Computed values

We ran r2SCAN on a neutral Co monovacancy (V_Co) in hexagonal Co3N (Co-rich limit) and found that its formation energy is 0.58 eV.
We ran r2SCAN+rVV10 on a neutral Cl monovacancy (V_Cl) in LuHCl (space group R-3m) (Cl-rich limit) and found that its formation energy is 4.41 eV.
When a neutral Ga vacancy in Co5GaAl2B2 (space group P4/mbm) (Ga-rich) is calculated with r2SCAN, the formation energy is 2.05 eV.
We ran r2SCAN on a neutral C monovacancy (V_C) in antiperovskite Y3SnC (C-rich limit) and found that its formation energy is 2.33 eV.
We ran r2SCAN on a neutral Mg monovacancy (V_Mg) in La6Mg23P (space group Fm-3m) (lattice site 4a (0 0 0), μ_Mg at the Mg-rich limit) and found that its formation energy is 0.95 eV.
We ran r2SCAN on a neutral N vacancy in zinc-blende GaN (space group F-43m) (N-rich) and found that its formation energy is 3.80 eV.
When a neutral Y monovacancy (V_Y) in YCrTeO6 (space group P-31c) (Y-rich limit) is calculated with r2SCAN+U, the formation energy is 13.60 eV.
When a neutral P monovacancy (V_P) in GdPtP (space group P-6m2) (P-rich limit) is calculated with r2SCAN, the formation energy is 3.48 eV.
When a neutral Tb vacancy in Tb4N2Se3 (space group C2/m) (site 4i at 0.44 0 0.15, Tb-rich) is calculated with r2SCAN, the formation energy is 8.75 eV.
We ran r2SCAN+U on a neutral O monovacancy (v_O) in TaVO4 (space group I41md) (8b site (0, 0.3, 0.48), under O-rich conditions) and found that its formation energy is 6.11 eV.
We ran r2SCAN on a neutral Sc monovacancy (V_Sc) in ScGaO3 (space group C2/c) (4e site (0, 0.1, 0.25), under Sc-rich conditions) and found that its formation energy is 13.18 eV.
When a neutral Sb monovacancy (V_Sb) in ordered AlSb0.5As0.5 (space group P-4m2) (Sb-rich limit) is calculated with r2SCAN+rVV10, the formation energy is 3.36 eV.